Calculated properties

compound  symmetry  system  expt.  method  remark  result
WAlO₄  Cmmm  +1.5% biaxial strain in the (001) plane  -  WC  -  density of electronic states g(E) within roughly 0.2 eV on either side of the Fermi level 0.220 states/eV per atom
PdNiIn2Bi  P3m1  -  -  vdW-DF3-opt1  -  density of electronic states g(E) within roughly 0.2 eV on either side of the Fermi level 0.515 states/eV per atom
PdPt2AgO6  Cmmm  +2.4% biaxial strain in the (001) plane  -  SCAN  -  density of electronic states g(E) within roughly 0.2 eV on either side of the Fermi level 0.392 states/eV per atom
ZrHf₂Al₄  I4/mmm  -  -  DFT (PBEsol)  -  density of electronic states g(E) within roughly 0.2 eV on either side of the Fermi level 0.587 states/eV per atom
V8Mo  I4/mmm  -  -  DFT (PBEsol)  -  density of electronic states g(E) within roughly 0.2 eV on either side of the Fermi level 1.480 states/eV per atom
Sr2Ni2As2N  C2/m  +2% uniaxial strain along [001], other dimensions held  -  HSE06 hybrid DFT  -  density of electronic states g(E) within roughly 0.2 eV on either side of the Fermi level 0.431 states/eV per atom
NbCu₂Al  P4/mmm  -  -  rSCAN  doubtful  density of electronic states g(E) within roughly 0.2 eV on either side of the Fermi level 0.514 states/eV per atom; average electron speed at the Fermi level 5.701 10⁵ m/s
Pd₆SiC₂  P6̄  on the lattice of Ti6SiC2  -  DFT-LDA  -  density of electronic states g(E) within roughly 0.2 eV on either side of the Fermi level 0.277 states/eV per atom
Cd₃PbTe₄  Pm3̄m  -  -  SCAN  -  density of electronic states g(E) within roughly 0.2 eV on either side of the Fermi level 0.239 states/eV per atom
B2 MnPd  Pm3̄m  +2.4% biaxial strain in the (001) plane, other dimensions held  unstrained MnPd (P4/mmm): ordered moment = 4.4 μB (for Mn, neutron diffraction)  WC  not the ground state  density of electronic states g(E) within roughly 0.2 eV on either side of the Fermi level 0.546 states/eV per atom; average electron speed at the Fermi level 5.152 10⁵ m/s; spin polarization ratio near the Fermi energy -49.91 %; largest single-site spin moment (m_max) 3.840 μ_B; magnetocrystalline anisotropy K per atom (K > 0 for an easy axis) 0.038 meV per atom; E_MCA/V (easy axis positive) 0.400 MJ/m³
Au₂CuSn₄  C2/m  at 1.5 GPa  -  GAM  -  density of electronic states g(E) within roughly 0.2 eV on either side of the Fermi level 0.334 states/eV per atom
CaLaAg  I4mm  -  -  WC  -  density of electronic states g(E) within roughly 0.2 eV on either side of the Fermi level 1.255 states/eV per atom; average electron speed at the Fermi level 2.898 10⁵ m/s
UNi4Zn  F-43m  +1.6% biaxial strain in the (001) plane  -  r2SCAN+SOC  -  density of electronic states g(E) within roughly 0.2 eV on either side of the Fermi level 1.244 states/eV per atom; E_strain 4.780 meV per atom; average in-plane normal stress (+ tensile, − compressive) 3.514 GPa
CaCrRh₂  P4/mmm  at 12 GPa  -  OFR2  -  density of electronic states g(E) within roughly 0.2 eV on either side of the Fermi level 0.613 states/eV per atom; average electron speed at the Fermi level 3.890 10⁵ m/s; spin polarization ratio near the Fermi energy 30.00 %; largest single-site spin moment (m_max) 2.061 μ_B
NiAs-type AlAs  -  -1% biaxial strain in the (0001) plane  -  mBEEF  -  density of electronic states g(E) within roughly 0.2 eV on either side of the Fermi level 0.152 states/eV per atom; average electron speed at the Fermi level 7.353 10⁵ m/s; E_strain 2.525 meV per atom; average in-plane normal stress (+ tensile, − compressive) -2.086 GPa
VHfNbS6  R3  -  -  rev-vdW-DF2  -  density of electronic states g(E) within roughly 0.2 eV on either side of the Fermi level 0.537 states/eV per atom; spin polarization ratio near the Fermi energy 50.16 %; largest single-site spin moment (m_max) 1.227 μ_B
rutile VO₂  P4₂/mnm  -  -  DFT-LDA  -  density of electronic states g(E) within roughly 0.2 eV on either side of the Fermi level 0.532 states/eV per atom; spin polarization ratio near the Fermi energy 83.79 %; largest single-site spin moment (m_max) 1.118 μ_B
Al₂PAs  P4/mmm  -  -  rVV10  -  density of electronic states g(E) within roughly 0.2 eV on either side of the Fermi level 0.362 states/eV per atom; average electron speed at the Fermi level 5.433 10⁵ m/s
CdGeAs₂  P4̄m2  -  -  PBEsol+D3  -  density of electronic states g(E) within roughly 0.2 eV on either side of the Fermi level 0.151 states/eV per atom; average electron speed at the Fermi level 4.090 10⁵ m/s
KFeTa2O6  Fm-3m  -  -  MS2  not the ground state; doubtful  density of electronic states g(E) within roughly 0.2 eV on either side of the Fermi level 0.494 states/eV per atom
Cd₄PbTe₅  R3̄m  -  -  DFT (PBEsol)  doubtful  density of electronic states g(E) within roughly 0.2 eV on either side of the Fermi level 0.313 states/eV per atom
TiRuPt₂Si₅  P3m1  -0.75% uniaxial strain along [0001]  -  r2SCAN meta-GGA  -  density of electronic states g(E) within roughly 0.2 eV on either side of the Fermi level 0.331 states/eV per atom; E_strain 0.544 meV per atom; axial stress under uniaxial loading (tensile positive) -1.311 GPa
Ba₂Pd₃O₅  Cmmm  at 20 GPa  -  DFT (PBEsol)  -  density of electronic states g(E) within roughly 0.2 eV on either side of the Fermi level 0.546 states/eV per atom
Nb₇Ge  Pm3̄  -  -  r2SCAN meta-GGA  -  density of electronic states g(E) within roughly 0.2 eV on either side of the Fermi level 0.786 states/eV per atom; polycrystalline shear modulus in the Voigt-Reuss-Hill approximation 71.09 GPa; E_Hill 188.2 GPa; C11 272.9 GPa; C12 130.3 GPa; C44 70.94 GPa
BePb3S4  R-3m  -  -  DFT (PBEsol)  -  density of electronic states g(E) within roughly 0.2 eV on either side of the Fermi level 0.059 states/eV per atom
La2Co2Pb  R-3m  -  -  DFT (PBEsol)  -  density of electronic states g(E) within roughly 0.2 eV on either side of the Fermi level 1.023 states/eV per atom
Cu₂CrBr₆  R3  -  -  rev-vdW-DF2+SOC  -  density of electronic states g(E) within roughly 0.2 eV on either side of the Fermi level 0.949 states/eV per atom; largest single-site spin moment (m_max) 2.749 μ_B; maximum absolute local orbital moment 0.018 μ_B
Lu₃RuGa₂Zn₃  P6̄2m  -  -  r2SCAN+SOC  -  density of electronic states g(E) within roughly 0.2 eV on either side of the Fermi level 0.804 states/eV per atom
HgBe₃S₃Te  R3m  -  -  DFT-LDA  -  density of electronic states g(E) within roughly 0.2 eV on either side of the Fermi level 0.225 states/eV per atom
Sr₂SnTe₅  Cm  -  -  AM05  -  density of electronic states g(E) within roughly 0.2 eV on either side of the Fermi level 0.124 states/eV per atom
Hf₂TaS₂Se₄  P3m1  +1.6% uniaxial strain along [0001]  -  MS-PBEl  -  density of electronic states g(E) within roughly 0.2 eV on either side of the Fermi level 0.290 states/eV per atom
UPt  Cmcm  +1.2% biaxial strain in the (001) plane  -  TM  -  density of electronic states g(E) within roughly 0.2 eV on either side of the Fermi level 1.983 states/eV per atom; average electron speed at the Fermi level 1.549 10⁵ m/s; spin polarization ratio near the Fermi energy 47.04 %